| Formula | Symmetry | System | lab value | Theory | Remark | Result |
|---|---|---|---|---|---|---|
| delta-Ni$_5$Ga$_3$ | - | - | - | TPSS | - | N(E) within ~0.2 eV of E$_F$ 0.469 states/eV per atom |
| Ba2 O1 S1 | R$\bar{3}$m, No. 166 | - | - | LDA | - | computed electronic band gap 1.78 eV |
| Ba2TiPbO6 | P4/mmm | - | - | MACE-MPA-0 (machine-learned potential) | - | lowest optical-branch frequency at the BZ center (negative for an imaginary mode) -303.0 cm^-1 |
| Bi2 Ga1 Y1 | P3m1, No. 156 | - | - | MACE-MPA-0 (machine-learned potential) | - | c$_{11}$ 32.56 GPa; c$_{12}$ 21.61 GPa; c$_{13}$ 24.75 GPa; c$_{33}$ 64.22 GPa; c$_{44}$ -0.05 GPa |
| In2 N5 Sc2 Y1 | Imm2, No. 44 | - | - | r²SCAN+D3(BJ)+SOC | doubtful: it includes the strain energy of another functional's geometry | ΔH$_f$ -1.26 eV per atom |
| SnGeTe2 | R-3m | - | - | SevenNet-l3i5 (machine-learned potential) | - | volume per atom 30.0 Å3/atom |
| Na3Fe3PtO8 | R-3m | on the lattice of Na3Fe3NiO8 | - | GGA-PBEsol | - | max. atomic spin moment m$_s$ 0.970 Bohr magnetons |
| B2 ruthenium aluminide | - | -2.4% [110] uniaxial strain | unstrained RuAl (CsCl type (B2), Pm-3m): density 7.87 g/cm³ (theoretical density) | GGA-PBE | - | D$_{calc}$ 7.931 g/cc; mean nearest-neighbor separation 2.569 Å; distance from ruthenium to the closest atom in its first coordination shell 2.569 Å; first-shell Ru bond distance (max.) 2.616 Å; avg. transverse strain ε$_T$ 0.678 % |